We ran HSE06 hybrid DFT on a neutral O vacancy (site 1 of 3) in Y3O4Cl (Cmcm) (32-atom cell, from the pure elements) and found that its formation energy is 6.70 eV.
We ran r²SCAN+D4 on neutral Ga on the In site (site 3 of 3) in InGaSeTe (P3m1) (36-atom supercell, referenced to the pure elements) and found that its formation energy is 0.05 eV.
When a neutral Sr-site vacancy in SrIn2N2 (P6_3/mmc) (40-atom supercell, referenced to the pure elements) is calculated with r2SCAN meta-GGA (remark: doubtful), the formation energy is 5.04 eV.
When neutral Pt on the Mg site in Mg2PtPd3 (Cmmm) (36-atom supercell, referenced to the pure elements) is calculated with r²SCAN+D3(BJ)-ATM (remark: doubtful: it includes the strain energy of another functional's geometry), the formation energy is 1.24 eV.
When a neutral Si-site vacancy in BaGa3Si (I4mm) (45-atom supercell, referenced to the pure elements) is calculated with SOGGA (remark: doubtful: it includes the strain energy of another functional's geometry), the formation energy is 1.39 eV.
We ran BEEF-vdW on a neutral Ga-site vacancy (10-fold site) in MnFe6Ga6 (Immm) (26-atom supercell, referenced to the pure elements) (remark: doubtful: it includes the strain energy of another functional's geometry) and found that its formation energy is 1.36 eV.
We ran r²SCAN+D3(BJ)-ATM on a neutral H interstitial in MgCdZnS3 (Cm) (36-atom cell, from the pure elements) (remark: doubtful: it includes the strain energy of another functional's geometry) and found that its formation energy is 2.19 eV.
When a neutral Sc-on-Pd antisite (site 3 of 4) in ScPd9Ag2 (P4/mmm) (24-atom cell, from the pure elements) is calculated with PET-OMat-S (machine-learned potential), the formation energy is -2.57 eV.
When a neutral S vacancy (site 4 of 4) in CsVP2S7 (C2) (33-atom cell, from the pure elements) is calculated with DFT (PBEsol), the formation energy is 1.22 eV.
We ran HSE06 hybrid DFT on a neutral Sr-site vacancy (site 2 of 2) in Sr4MoVO8 (Cmmm) (28-atom supercell, referenced to the pure elements) (remark: doubtful: it includes the strain energy of another functional's geometry) and found that its formation energy is 3.98 eV.
We ran PET-OMat-S (machine-learned potential) on a neutral Li interstitial defect in In4AlAs5 (Cm) (30-atom supercell, referenced to the pure elements) (remark: doubtful: the cell, or its vacuum, may be too small for this result) and found that its formation energy is -0.67 eV.
When a neutral S-site vacancy (site 4 of 7) in W3VS7Se (Pm) (24-atom supercell, referenced to the pure elements) is calculated with TM (remark: doubtful: it includes the strain energy of another functional's geometry), the formation energy is 3.48 eV.
We ran HSE06 hybrid DFT on a neutral Sc-site vacancy in K2Sc2Bi2Se (I4/mmm) (35-atom supercell, referenced to the pure elements) (remark: doubtful: it includes the strain energy of another functional's geometry) and found that its formation energy is 2.24 eV.
We ran HSE06 hybrid DFT on neutral Mg on the Mo site in MgMoF5 (C2/c) (28-atom supercell, referenced to the pure elements) (remark: not the ground state; doubtful: it includes the strain energy of another functional's geometry) and found that its formation energy is -3.41 eV.
When a neutral Mg-site vacancy in a sheet of Mg2MnI6 (36-atom supercell, referenced to the pure elements) is calculated with optPBE-vdW (remark: doubtful: it includes the strain energy of another functional's geometry), the formation energy is 3.81 eV.
We ran SOGGA on neutral Ni on the Al site (6-fold site) in Ni6ZnAl8 (R-3) (60-atom supercell, referenced to the pure elements) (remark: doubtful: it includes the strain energy of another functional's geometry) and found that its formation energy is 1.72 eV.